We ran r2SCAN+rVV10//rev-vdW-DF2 on the SiHCl3* → SiHCl2* + Cl* step on CsCl-type RuSi(110) with Ru/Si termination and a tmm precoverage of 2.1 nm⁻² (0.97 nm² cell, tmm: trimethylenemethane) (remark: the same calculation in rev-vdW-DF2 missed its lab check on clean surfaces' barriers; it may split as it lands) and found that its activation energy from the adsorbed reactant is 0.64 eV.
When a 6-layer stack of BN in Ab Bc Ca Ab Ca Bc stacking (sites lettered from the bottom, anions in capitals) is calculated with DFT (LDA) (remark: not checked against measurements), the VBM relative to the vacuum level above is -5.989 eV and the conduction band minimum relative to the top vacuum level is -2.165 eV.
We ran PBEsol ΔSCF on r2SCAN+rVV10 geometries on a surface O atom (bonded to H and 2 Hf; donating an H bond to O; 0.4 Å below the adsorbate-free surface's top heavy atom) beside reacted hexafluorobutadiene (split into C4F5 (on O) and F (on Hf)) on aminated m-HfO2(001) with 3.8 bridging NH2/nm² and 3.8 bridging OH/nm² (coverage 0.95 per nm²) (remark: its lab check passed, but had no case like this; the surface is metastable, as it has a lower form; other products may be lower) and found that its O 1s BE (vs. E_vac of the adsorbate-free surface, one-point calibration to experiment) is 536.00 eV and its O 1s core-level shift with respect to the substrate line is 1.19 eV.
When a Ga atom (with a share of the trapped electrons; neighbours O at 1.85, 1.90 and 1.95 Å; nearest metal Ga at 2.44 Å; 1.77 Å from the defect) at an O vacancy (charge 0; the missing O was bonded to 2 In and 2 Ga; nearest metals Ga at 1.7 Å, Ga at 1.8 Å, In at 2.0 Å, In at 2.4 Å and In at 3.5 Å) in In-Ga-Zn oxide (amorphous, 3:2:1 metal atomic ratio) is calculated with HSE06 on r2SCAN geometries (remark: such values missed their lab check; a learned potential made the glass; includes a lasting rearrangement of the glass; the sign means little, as η is near 1), the C_Q (e²qQ/h) of ⁷¹Ga is 19.4 MHz and the EFG tensor asymmetry is 0.92.
When N_O point defect close to the interface of amorphous Al2O3 on amorphous InGaZnO4 (2.5 Å into the amorphous InGaZnO4 from interface 1) is calculated with DFT-r2SCAN (remark: one site in one model; a metastable level in HSE06; the glass itself may hold the carrier; the same calculation in HSE06 missed its lab check), the (0/-1) charge transition level above the VBM of amorphous InGaZnO4 is 0.87 eV.
When gaseous GeH2MeCl (name: chloro(methyl)germane) is calculated with G0W0@ωB97X-D3(BJ)//ωB97X-D3(BJ), the negative of the energy of occupied level 1 relative to vacuum, counted from the highest, degenerate levels grouped is 11.1 eV, the negative of the energy of occupied level 2 relative to vacuum, counted from the highest, degenerate levels grouped is 11.3 eV, the negative of the energy of occupied level 3 relative to vacuum, counted from the highest, degenerate levels grouped is 12.5 eV, the negative of the energy of occupied level 4 relative to vacuum, counted from the highest, degenerate levels grouped is 12.9 eV, the negative of the energy of occupied level 5 relative to vacuum, counted from the highest, degenerate levels grouped is 13.0 eV and the negative of the energy of occupied level 6 relative to vacuum, counted from the highest, degenerate levels grouped is 15.0 eV.
We ran DFT-r2SCAN on an O atom (bonded to 3 Ga; 2.51 Å from the defect) at interstitial H (charge -1; as H on metal; nearest metals Ga at 1.6 Å, Ga at 1.8 Å, Ga at 2.8 Å, Ga at 2.9 Å and Ga at 3.0 Å) in amorphous-phase Ga2O3 (remark: such values missed their lab check; a learned potential made the glass; usually not the lowest form at this charge) and found that its electric quadrupole coupling constant C_Q of the O-17 nucleus is 5.95 MHz and its EFG tensor asymmetry is 0.23.
We ran PBEsol with a finer k-mesh on r2SCAN+rVV10 geometries on a metal-ferroelectric-metal stack of (001)-oriented P4mm BaTiO3 and Al(001) electrodes at zero bias (16 cation planes thick, ending in TiO2 below and BaO above, fcc Al strained to fit the film, started as one domain, polarized toward the top interface, polarity named as it started) (remark: the same calculation in HSE06 missed its lab check; the film split into two opposed domains, so its polarization and field are only means; an electrode reconstructed; carriers spilled into the film in r2SCAN+rVV10, so barriers and fields reflect a pinned band edge, not the interface; rough, as the potential in the film isn't linear) and found that its electron SBH at the interface on the tail side of the polarization vector is -0.19 eV, its n-type SBH (polarization into the interface) is -0.59 eV, its p-type Schottky barrier with polarisation pointing away from the interface is 1.94 eV and its EF − EV at the interface that the polarisation points towards is 2.34 eV.
When Mn_3 on clean Si(100)-p(2×2) with buckled dimers (lowest heaped or upright form) is calculated with r2SCAN+rVV10 (remark: may include a change of the surface itself; an atom lies within the surface; the heaped form may be barely stable, or a saddle), the minimum Mn-Mn interatomic distance in the cluster is 2.51 angstrom, the shortest bond length to surface Si is 2.39 angstrom, the net Bader charge of the cluster is 1.70 e, the total Hirshfeld spin moment of the cluster is 3.2 μB and the E_adh, frozen free-cluster reference (positive = bound) is 6.85 eV.
We ran r2SCAN+rVV10//rev-vdW-DF2 on the reaction MoO(acac)2(OH)* → MoO(acac)2* + OH* on Mo(111) (acac: acetylacetonate) (remark: the same calculation in rev-vdW-DF2 missed its lab check; close to its periodic image, so may depend on the cell's size) and found that its activation energy from the adsorbed reactant is 0.43 eV.
When a vacancy of Zn next to a vacancy of Zn in ZnTe (F-43m) (in its lowest form at each charge) is calculated with DFT-HSE06 (remark: the pair may not be bound; not checked against measurements), the lowest of the three principal elastic dipole components, charge -4, Fermi level pinned to the VBM (positive = lattice dilation) is -8.3 eV, the second-largest principal value of the elastic dipole tensor Pij at q = -4 with the Fermi level at the valence band edge (positive sign for expansion) is -7.3 eV and the maximum principal elastic dipole, charge -4, EF − E_VBM = 0 (positive for expansion) is -7.1 eV.
We ran PBEsol on HSE06 geometries on the (Ge_Ga + Ca_Ga) complex in hexagonal gallium mononitride (charge +1, spin 1/2, about C1 symmetry, nucleus: N with 4 Ga at 1.92 to 1.96 Å, 2.88 Å from the atom with the most spin) and found that its a_iso(¹⁴N) is 2.15 MHz, its ¹⁴N dipolar HFCC A_dip (A∥ = A_iso + 2A_dip) is 3.22 MHz, its quadrupolar coupling constant CQ for nitrogen-14 is 0.33 MHz and its N↑ − N↓ in the atom's Voronoi cell is 0.061 electrons.
When the (P_C + Cl_C) complex in 4H-carborundum (4H polytype, charge 0, Cs symmetry, local vibrational mode: the 2nd highest of 3, in a phonon gap) is calculated with DFT-r2SCAN, the vibration angle of the defect's P atom with respect to the c-axis is 64 °.
When a single silver atom on the (100) face of tungsten is calculated with DFT-PBEsol (remark: the same calculation in r2SCAN+rVV10 missed its lab check on barriers), the lowest-barrier direction's hop activation energy is 0.504 eV and the Ed (hopping, second easiest direction) is 0.515 eV.
When Ge–O bond cleavage in Ge(OH)3-OGe(OH)3 (a cluster model of GeO2) by H3PO4 in aqueous solution (2 further explicit waters, etchant at 1 mol/L, associative path) is calculated with ωB97M-V/SMD//B3LYP-D4 (remark: this method missed its lab check; the change with temperature is unreliable), the ΔG‡ at 80 °C (maximum rise in G from the reactants or any prior minimum) is 47.9 kJ mol⁻¹, the log10(k_Eyring/s⁻¹) per bond at 80 °C with 1 mol/L etchant is 5.8, the ΔG‡ at 160 °C (maximum rise in G from the reactants or any prior minimum) is 66.8 kJ mol⁻¹ and the log10(k_Eyring/s⁻¹) per bond at 160 °C with 1 mol/L etchant is 4.9.
When a shorted capacitor of polar (Pca21) Hf0.5Zr0.5O2 (001) between O-ended RuO2(100) electrodes (8 cation planes thick, ordered alloy, rutile RuO2 strained to fit the film, abrupt single-domain model, polarization counted from cubic fluorite, with 1/2 O removed for each outermost cation at its top interface, polarized away from the top interface) is calculated with r2SCAN+rVV10 (remark: not checked against measurements; sensitive to spin), the out-of-plane electric field in the film (negative when opposite to the polarization) is -2.1 MV/cm.
When vacant O site near the boundary between Al2SiO5 and GaN(0001) (3.3 Å into the amorphous Al2SiO5 from interface 2, the N face, (000-1), of GaN against Al2SiO5, at a site bonded to 1 Al + 1 Si) is calculated with DFT-r2SCAN (remark: one site in one model; a nearby site is lower; a lower state of another sort isn't counted; includes a wider rearrangement of the stack; a lower structure may be missing; the same calculation in HSE06 missed its lab check), the trap energy ET − EV for the +2/0 transition, with respect to the GaN valence band is 2.06 eV.
When the gas-phase dissociative ionization of MoCl5(py) forming atomic Cl⁺ and the neutral pyridine adduct MoCl4(py) plus 2 e⁻ (py: pyridine) is calculated with ωB97M-V//ωB97X-D3(BJ) (remark: not checked against measurements), the thermodynamic threshold energy at 0 K is 14.63 eV.
We ran DFT-PBEsol on Ba-site-substituted BaTiO3 in the perovskite structure (1 Cd per 8 f.u.) (stress-free, space group Amm2, pseudocubic axes a ≤ b ≤ c, single domain at 0 K and fixed strain) (remark: the same calculation in r2SCAN+rVV10 missed its lab check; a very soft mode makes the permittivity uncertain along one axis; functionals disagree over twofold along one direction; functionals give different space groups; the cell is polar, so this may be a frozen ferroelectric's response) and found that its mean static dielectric constant ε0 is 660, its static dielectric constant ε0 in the a direction is 1900, its static permittivity in the b direction is 46.1 and its static permittivity εc is 46.1.
We ran rev-vdW-DF2 on an adsorbed H monomer on clean TaN(100) (cubic, distorted) (remark: not checked against measurements; a soft, vacancy-free slab, unlike the real crystal) and found that its adatom adsorption energy E_ads (gas-phase atom as zero, negative if bound) is -2.882 eV.
When an O atom (bonded to C, and to Zr of the surface; O-C 1.19 Å, O-surface Zr 2.37 Å) of intact adsorbed CoCp(CO)2 on bare monoclinic-phase ZrO2 (-111) substrate (coverage 0.75 per nm²) is calculated with HSE06 ΔSCF on r2SCAN+rVV10 geometries (remark: not checked against measurements; less sure, as electrons probably drifted into a level that the hole pulls down), the core-level O 1s binding-energy shift (relative to O bonded to C in gaseous CoCp(CO)2) is -1.09 eV.
When Pt on Ru's site at the coherent twin boundary on (10-11) in elemental ruthenium (P6_3/mmc) is calculated with DFT-r2SCAN, the Q_Bader of Pt on the tighter site of the fault plane is -0.58 e, the first-neighbour distance of Pt at the tighter site in the fault plane is 2.577 angstrom, the Q_Bader(Pt), far from the fault is -0.57 e, the nearest-neighbor distance of Pt far from the fault is 2.673 angstrom and the defect relaxation volume away from the fault, in the bulk-like region is 1.6 Å³.
We ran RPBE//r2SCAN+rVV10 on the etch step (*O)3SiF + HF(g) + HF(g) → (*O)2SiF2 + *OH + HF(g) (HF breaking the Si-O back bond, with a second HF as the proton's relay; once the site has reacted with 1 HF) on dehydroxylated α-quartz SiO2(0001) with siloxane bridges (1.44 nm² cell) (remark: r2SCAN+rVV10 missed its lab check on barriers) and found that its E_act (adsorbed reactants → TS) is 0.96 eV, its transition state energy ETS referenced to the free reactants is 0.76 eV and its activation energy of the reverse reaction starting from the adsorbed products is 0.39 eV.
We ran DD-PBE0 on r2SCAN+rVV10 geometries on perovskite SrHfO3 with 1 La_Sr and 1 Na_Sr substitutions in 8 formula units (lowest arrangement found, stress-free, space group Pm) (remark: not checked against measurements) and found that its computed band gap is 6.45 eV.